Simulation summary

tetragonal V4N3 (vanadium nitride) (I4/mmm, No. 139), (100)-oriented surface, 6.1 Å slab; r2SCAN meta-GGA; average DOS within approximately ±0.2 eV of the Fermi level 0.742 states/eV per atom
Au12Ge (Im-3), (001) surface, 11.5 Å film; HSE06 hybrid DFT (remark: doubtful); average DOS within approximately ±0.2 eV of the Fermi level 0.306 states/eV per atom
orthorhombic LaPdIn4 intermetallic (Cmcm, No. 63), (110)-oriented surface, 4.4 Å slab; HISS; average DOS within approximately ±0.2 eV of the Fermi level 0.548 states/eV per atom
Mg2Pd2Ga3 intermetallic, (001) slab, ~12 Å thick, indexed on the ordered crystal's axes, outermost Ga replaced by Zn; r2SCAN meta-GGA (remark: doubtful); average DOS within approximately ±0.2 eV of the Fermi level 0.314 states/eV per atom
tetragonal V5W4Cr intermetallic (P4/mmm, No. 123), (110)-oriented surface, 8.5 Å slab; r2SCAN meta-GGA; average DOS within approximately ±0.2 eV of the Fermi level 0.896 states/eV per atom
orthorhombic MoCo2 intermetallic (Cmcm, No. 63), (001)-oriented surface, 4.1 Å slab; HSE06 hybrid DFT; average DOS within approximately ±0.2 eV of the Fermi level 0.514 states/eV per atom; spin polarisation near the Fermi level -10.01 %; largest on-site spin moment 2.007 μB
Mg2Si (Pnma), (001) surface, 16.0 Å film; r2SCAN meta-GGA; average DOS within approximately ±0.2 eV of the Fermi level 0.140 states/eV per atom
monoclinic La5Ir2 intermetallic (C2/c, No. 15), (001)-oriented surface, 10.9 Å slab; DFT (PBEsol); average DOS within approximately ±0.2 eV of the Fermi level 1.171 states/eV per atom
monoclinic Ca2Rh2Sb (calcium rhodium antimonide) (C2/c, No. 15), (100)-oriented surface, 4.8 Å slab; r2SCAN meta-GGA; average DOS within approximately ±0.2 eV of the Fermi level 0.551 states/eV per atom
Fe4Zn3, (001) film, about 10 Å thick ({100} on the underlying cubic axes), with Ag for the outermost Zn; DFT (PBEsol); average DOS within approximately ±0.2 eV of the Fermi level 0.848 states/eV per atom; spin polarisation near the Fermi level -37.08 %; largest on-site spin moment 2.545 μB
WFe5Al4 (P4/mmm); BEEF-vdW; average DOS within approximately ±0.2 eV of the Fermi level 0.938 states/eV per atom; spin polarisation near the Fermi level -57.09 %; largest on-site spin moment 0.810 μB
NbRhPt3 intermetallic, (001) slab, ~8 Å thick ({110} of the parent tetragonal lattice); HSEsol; average DOS within approximately ±0.2 eV of the Fermi level 0.504 states/eV per atom
tetragonal V2RhPd2 intermetallic (I4/mmm, No. 139), (110)-oriented surface, 3.8 Å slab; HSE06 hybrid DFT; average DOS within approximately ±0.2 eV of the Fermi level 0.685 states/eV per atom
B2 YAl, (110)-oriented surface, 10.1 Å slab; r2SCAN-L; average DOS within approximately ±0.2 eV of the Fermi level 0.604 states/eV per atom
Sc2ZrO (P63/mmc), (10-10) surface, 5.4 Å film; HSE06 hybrid DFT (remark: doubtful: the average over energy may be far from the value at the Fermi level itself, and can even change the other way); average DOS within approximately ±0.2 eV of the Fermi level 0.831 states/eV per atom
tetragonal RhPd3 intermetallic (I4/mmm, No. 139), (100)-oriented surface, 5.8 Å slab; HSE12s; average DOS within approximately ±0.2 eV of the Fermi level 0.405 states/eV per atom; spin polarisation near the Fermi level -47.23 %; largest on-site spin moment 1.775 μB
tetragonal SrIn8 intermetallic (I4/mmm, No. 139), (100)-oriented surface, 4.9 Å slab; r2SCAN+D4 (remark: doubtful); average DOS within approximately ±0.2 eV of the Fermi level 0.815 states/eV per atom
rhombohedral TaNiSi (tantalum nickel silicide) (R-3m, No. 166), (11-20)-oriented surface, 5.8 Å slab; r2SCAN meta-GGA; average DOS within approximately ±0.2 eV of the Fermi level 0.689 states/eV per atom
rhombohedral Hf2GaN (hafnium gallium nitride) (R-3m, No. 166); DFT (PBEsol); average DOS within approximately ±0.2 eV of the Fermi level 0.347 states/eV per atom; average vF 5.211 10⁵ m/s; Hill-averaged shear modulus GH 92.32 GPa; Young's modulus E in the Hill approximation 233.9 GPa; second-order elastic constant C11 309.9 GPa; second-order elastic constant C12 78.03 GPa
FeW3 (Fm-3m); rVV10; average DOS within approximately ±0.2 eV of the Fermi level 0.578 states/eV per atom; average vF 3.245 10⁵ m/s; spin polarisation near the Fermi level 29.05 %; largest on-site spin moment 1.716 μB
rhombohedral Ni3Ag3Sn2 intermetallic (R-3m, No. 166), (11-20)-oriented surface, 8.7 Å slab; DFT (PBEsol); average DOS within approximately ±0.2 eV of the Fermi level 0.550 states/eV per atom
InSn (P-6m2), (11-20) surface, 4.9 Å film; rVV10 (remark: doubtful); average DOS within approximately ±0.2 eV of the Fermi level 0.654 states/eV per atom
hexagonal SrPtZn intermetallic (P63/mmc, No. 194); HSE06 hybrid DFT; average DOS within approximately ±0.2 eV of the Fermi level 0.311 states/eV per atom
monoclinic ordered Pt2Ge0.2Si0.8 (C2/m, No. 12), (110)-oriented surface, 10.7 Å slab; HSE06 hybrid DFT; average DOS within approximately ±0.2 eV of the Fermi level 0.324 states/eV per atom